| compound | symmetry | method | mean atomic volume [Å3/atom] |
|---|---|---|---|
| ordered Zr0.75Ti0.25S2 | R-3m | r2SCAN+rVV10 | 22.6 |
| RbK2H2F | I4/mmm | r2SCAN | 22.3 |
| WSiGe | Amm2 | r2SCAN | 14.5 |
| AuAg4 | I4/m | PET-MAD-S 1.6 (machine-learned potential) | 17.5 |
| Hf2TaMoNb2 intermetallic | Imma | PET-OMat-S (machine-learned potential) | 19.1 |
| BiSb3TeS5 | Pm | PBEsol | 25.7 |
| NiAuBi3 | P21/m | MACE-MPA-0 (machine-learned potential) | 25.6 |
| ordered CdSe0.5Te0.5 | P4/nmm | PBEsol | 24.6 |
| Ca4Cd3Ag intermetallic | Im-3m | PET-OMat-S (machine-learned potential) | 27.9 |
| zinc silver fluoride (Zn2AgF5) | Cmcm | PET-MAD-S 1.6 (machine-learned potential) | 12.8 |
| V3C2 | P4/mbm | r2SCAN-L | 9.3 |
| ZrTi2N3 | C2/m | r2SCAN | 10.5 |
| U2PtC2 | I4/mmm | LDA | 14.7 |
| Zr3SnO8 | Immm | HSE06 | 12.6 |
| Zr5NbBC4 | C2/m | PBEsol | 13.7 |
| cadmium zinc selenide (Cd2ZnSe3) | Imm2 | PET-OMAD-S (machine-learned potential) | 26.1 |